Al2PAs in P3m1, -1.5% biaxial strain in the (11-20) plane
functional: PBE+D3
mean electron mass: 0.34 electron masses

SnGeSb4Te8, isolated sheet
functional: LDA
mean electron mass: 0.10 electron masses

monoclinic indium gallium aluminum arsenide InGaAl5As7 in Cm, +2% uniaxial strain parallel to [010]
functional: vdW-DF-C09
mean electron mass: 0.08 electron masses

tetragonal strontium calcium zirconium oxide Sr2CaZr3O9 in P4/mmm, at 4.5 GPa
functional: r²SCAN
mean electron mass: 0.51 electron masses

rhombohedral lead tin titanium oxide Pb2SnTiO6 in R3m
functional: GLLB-SC
mean electron mass: 0.47 electron masses

monoclinic Pb2STe in Pm
functional: r²SCAN
mean electron mass: 0.75 electron masses

trigonal Pb2GeSiO8 in P3
functional: GGA-PBEsol
mean electron mass: 0.52 electron masses

zircon-type scandium(III) phosphate, +1% (001) biaxial strain, out-of-plane dimension fixed
functional: rSCAN
remark: doubtful
mean electron mass: 4.69 electron masses

trigonal Y3ScIn4Ga4N12 in P3m1
functional: GGA-PBEsol
mean electron mass: 0.17 electron masses

monoclinic HfCSi4N8 in Pm
functional: r2SCAN+rVV10
remark: doubtful
mean electron mass: 0.65 electron masses

ZrTiO4 in Pmn21, +2% biaxial strain in the (001) plane, other dimensions held
functional: LDA
mean electron mass: 0.96 electron masses

Ca4Al6O12S in I-43m
functional: r²SCAN
mean electron mass: 0.44 electron masses

trigonal Ga3PAs2 in P3m1, at 4 GPa
functional: LDA
mean electron mass: 0.17 electron masses

Li4InVO6 in Cm
functional: GGA-PBEsol
remark: doubtful
mean electron mass: 4.27 electron masses

rhombohedral scandium gallium aluminum nitride Sc2Ga2AlN5 in R3m
functional: GGA-PBEsol
mean electron mass: 0.35 electron masses

CaMgNCl in I-4m2
functional: WC
mean electron mass: 0.23 electron masses

trigonal zinc silicon nitride in P3m1, +1% uniaxial strain parallel to [0001]
functional: GGA-PBE
mean electron mass: 0.21 electron masses

trigonal gallium aluminum arsenide GaAlAs2 in P3m1, at 2 GPa
functional: GGA-PBE
mean electron mass: 0.07 electron masses

tetragonal titanium platinum nickel germanide Ti2PtNiGe2 in P-4m2
functional: r²SCAN
mean electron mass: 0.94 electron masses

monoclinic bismuth disulfide in C2/m, -0.8% uniaxial strain parallel to [100]
functional: GGA-PBEsol
mean electron mass: 0.35 electron masses

monoclinic GaAl2PAs2 in Cm, -2.25% (001) biaxial strain, out-of-plane dimension fixed
functional: GGA-PBE
mean electron mass: 0.34 electron masses

orthorhombic scandium lead niobium oxide ScPb2NbO6 in Amm2, -4.5% (100) biaxial strain, out-of-plane dimension fixed
functional: GGA-PBE
remark: doubtful
mean electron mass: 1.06 electron masses

rhombohedral Cd4ZnS3Se2 in R3m, (0001) in-plane biaxial strain of +0.8%
functional: GGA-PBEsol
mean electron mass: 0.08 electron masses

monoclinic cadmium mercury iodide CdHgI4 in C2/m
functional: GGA-PBE
mean electron mass: 0.45 electron masses